Computed values

interstitial O at the asymmetric 52.2° grain boundary (3 -4 0)/(2 -11 10) (Σ75) in bcc Mo (site ranked 104 of 142 from the most stable by a learned potential, 0.67 solute atoms per nm²) was studied in r²SCAN (remark: not checked against measurements), where its segregation energy E$_{seg}$, referenced to the lowest-energy site in bulk Mo (negative means segregation is favorable) equals -0.95 eV.